Calculated properties

At the GW (G0W0 from PBEsol) level, SiSe2 [C2221] shows a calculated band gap of 3.0 eV. Experimentally, SiSe2 (phase not stated) has a band gap of 2.4 eV.
According to rVV10, Hf2PtS5Se [P3m1] (uniaxial strain ε = -1% along [1-100]) has a calculated direct band gap of 1.258 eV.
At the HSE06+BSE level, MgYScHfO6 [R3] (-3.6% (0001) biaxial strain) shows a binding energy of the first direct exciton of 0.898 eV, a lowest dipole-allowed exciton energy of 5.522 eV and a refractive index at 589 nm including excitonic effects of 2.084.
At the DFT (LDA) level, FeAsTe [P21/c] (-1% uniaxial strain along [010]) shows a strain energy of 1.722 meV atom⁻¹ and a uniaxial stress σ (positive in tension) of -3.187 GPa.